{"formula": "OH2 substituting for S in freestanding monolayer 2H-MoS2", "xc": "r2SCAN+rVV10", "remark": "the same atoms are lower as another defect; not checked against measurements", "formation energy when neutral (from O2 gas, H2 gas and α-S) [eV]": 0.40}
{"formula": "Re interstitial inside the layer of free-standing monolayer 2H-WSe2", "xc": "r2SCAN+rVV10", "remark": "the same atoms are lower as another defect; not checked against measurements", "neutral-defect formation energy with μ_Re from hcp Re [eV]": 6.00}
{"formula": "Nb substituting for Mo next to O substituting for Se in free-standing single-layer 2H-MoSe2", "xc": "r2SCAN+rVV10", "remark": "not checked against measurements", "formation energy when neutral (from bcc Nb, O2 gas, bcc Mo and solid Se) [eV]": -2.36}
{"formula": "Ti adsorbed on free-standing single-layer TiS3", "xc": "r2SCAN+rVV10", "remark": "depends on the cell's size; the same atoms are lower as another defect; not checked against measurements", "neutral-defect formation energy with μ_Ti from hcp Ti [eV]": -0.75, "energy of formation when neutral, titanium-rich environment [eV]": -0.75, "energy of formation when neutral, sulfur-rich environment [eV]": 3.72}